Computed values

AsSeS (space group C2/m, #12); r2SCAN+rVV10; 11 component of the elastic stiffness tensor in Voigt notation 55.4 GPa; 12 component of the elastic stiffness tensor in Voigt notation 3.2 GPa; 13 component of the elastic stiffness tensor in Voigt notation -4.9 GPa; 22 component of the elastic stiffness tensor in Voigt notation 82.6 GPa; 23 component of the elastic stiffness tensor in Voigt notation 35.9 GPa; 33 component of the elastic stiffness tensor in Voigt notation 79.5 GPa
La₄NiS₇ (space group C2/m, #12); r²SCAN; 11 component of the elastic stiffness tensor in Voigt notation 113 GPa; 12 component of the elastic stiffness tensor in Voigt notation 44.1 GPa; 13 component of the elastic stiffness tensor in Voigt notation 37.3 GPa; 22 component of the elastic stiffness tensor in Voigt notation 121 GPa; 23 component of the elastic stiffness tensor in Voigt notation 60.0 GPa; 33 component of the elastic stiffness tensor in Voigt notation 76.3 GPa
AgZnF₆ (space group R3̄, #148); r²SCAN; 11 component of the elastic stiffness tensor in Voigt notation 52.3 GPa; 12 component of the elastic stiffness tensor in Voigt notation -0.5 GPa; 13 component of the elastic stiffness tensor in Voigt notation 30.1 GPa; 33 component of the elastic stiffness tensor in Voigt notation 81.1 GPa; 44 component of the elastic stiffness tensor in Voigt notation 41.4 GPa; 14 component of the elastic stiffness tensor in Voigt notation -19.1 GPa
C₁₀H₁₁NO₄S (space group P1̄, #2); r2SCAN+rVV10; 45 component of the elastic stiffness tensor in Voigt notation -1.5 GPa; 46 component of the elastic stiffness tensor in Voigt notation 2.0 GPa; 56 component of the elastic stiffness tensor in Voigt notation -1.5 GPa
Cr₃SnS₈ (space group R3̄m, #166); r²SCAN; 11 component of the elastic stiffness tensor in Voigt notation 74.9 GPa; 12 component of the elastic stiffness tensor in Voigt notation 29.8 GPa; 13 component of the elastic stiffness tensor in Voigt notation 23.9 GPa; 33 component of the elastic stiffness tensor in Voigt notation 87.7 GPa; 44 component of the elastic stiffness tensor in Voigt notation 20.2 GPa; 14 component of the elastic stiffness tensor in Voigt notation 3.9 GPa
BaIn₂Te₄ (space group Cccm, #66); r2SCAN+rVV10; 11 component of the elastic stiffness tensor in Voigt notation 56.8 GPa; 12 component of the elastic stiffness tensor in Voigt notation 14.8 GPa; 13 component of the elastic stiffness tensor in Voigt notation 12.6 GPa; 22 component of the elastic stiffness tensor in Voigt notation 41.0 GPa; 23 component of the elastic stiffness tensor in Voigt notation 11.8 GPa; 33 component of the elastic stiffness tensor in Voigt notation 40.7 GPa
CaNi2Zn3 (space group P6/mmm); r²SCAN; 11 component of the elastic stiffness tensor in Voigt notation 144 GPa; 12 component of the elastic stiffness tensor in Voigt notation 68.2 GPa; 13 component of the elastic stiffness tensor in Voigt notation 71.7 GPa; 33 component of the elastic stiffness tensor in Voigt notation 175 GPa; 44 component of the elastic stiffness tensor in Voigt notation 40.9 GPa
TiNiPdIn (space group F4̄3m, #216); r²SCAN; 11 component of the elastic stiffness tensor in Voigt notation 179 GPa; 12 component of the elastic stiffness tensor in Voigt notation 149 GPa; 44 component of the elastic stiffness tensor in Voigt notation 61.6 GPa